Sc2C (discandium carbide) (Fd-3m, #227); PET-OMAD-S (machine-learned potential); longitudinal speed of sound in a polycrystal 6.291 km/s; transverse speed of sound in a polycrystal 3.537 km/s; elastic Debye temperature 454.0 K
TiTaWGa (F-43m, #216); GGA-PBEsol; longitudinal speed of sound in a polycrystal 4.614 km/s; transverse speed of sound in a polycrystal 2.092 km/s; elastic Debye temperature 279.3 K
ordered Ga0.75Al0.25Sb0.5As0.5 (Amm2, #38); MACE-MPA-0 (machine-learned potential); longitudinal speed of sound in a polycrystal 4.298 km/s; transverse speed of sound in a polycrystal 2.386 km/s; elastic Debye temperature 265.0 K
ordered In0.25Ga0.5Al0.25Sb0.75As0.25 (Amm2, #38); PET-MAD-S 1.6 (machine-learned potential); longitudinal speed of sound in a polycrystal 4.076 km/s; transverse speed of sound in a polycrystal 2.284 km/s; elastic Debye temperature 246.5 K
ScSb2Se3SBr (Cm, #8); GGA-PBEsol; longitudinal speed of sound in a polycrystal 3.156 km/s; transverse speed of sound in a polycrystal 1.840 km/s; elastic Debye temperature 208.1 K
Nb6WAl (Pm-3, #200); PET-MAD-S 1.6 (machine-learned potential); longitudinal speed of sound in a polycrystal 4.751 km/s; transverse speed of sound in a polycrystal 2.166 km/s; elastic Debye temperature 278.7 K
Be4SeO7 (F-43m, #216); GGA-PBEsol; longitudinal speed of sound in a polycrystal 9.754 km/s; transverse speed of sound in a polycrystal 5.714 km/s; elastic Debye temperature 923.5 K
NaAuTe (F-43m, #216); PET-MAD-S 1.6 (machine-learned potential); longitudinal speed of sound in a polycrystal 2.938 km/s; transverse speed of sound in a polycrystal 1.572 km/s; elastic Debye temperature 179.0 K
Ir2Si (Fm-3m, #225); PET-OMAD-S (machine-learned potential); longitudinal speed of sound in a polycrystal 4.821 km/s; transverse speed of sound in a polycrystal 2.153 km/s; elastic Debye temperature 296.2 K
ordered Ta0.5Nb0.5W5 (P-1, #2); GGA-PBEsol; longitudinal speed of sound in a polycrystal 5.166 km/s; transverse speed of sound in a polycrystal 2.778 km/s; elastic Debye temperature 366.8 K
Pb2AlNbO6 (Fm-3m); SevenNet-l3i5 (machine-learned potential); longitudinal speed of sound in a polycrystal 5.718 km/s; transverse speed of sound in a polycrystal 3.059 km/s; elastic Debye temperature 438.1 K
Ti2Ag3 (C2/m, #12); GGA-PBEsol; longitudinal speed of sound in a polycrystal 4.606 km/s; transverse speed of sound in a polycrystal 2.212 km/s; elastic Debye temperature 290.6 K